HSE06 run on CuMnO2 [C2/m] finished: computed VBM–CBM gap = 2.03 eV